Computed values

Formula & Theory & Shortest centre–ligand La–N bond length [Å] & Maximum centre–ligand La–N bond distance [Å] & IAO atomic charge at the La centre [e] & q_Bader(La), central atom [e] & d(M···M), M = central atom [Å] \\
\hline
gaseous [La(NCO)3]2 & PBE0-D3(BJ) & 2.263 & 2.446 & 1.42 & 2.28 & 4.723 \\